Simulation summary

PBEsol at r²SCAN's lattice gives interstitial O (Oᵢ) in α-quartz SiO₂ (charge +1, C1 symmetry) a length of the defect's O-O bond of 1.343 Å.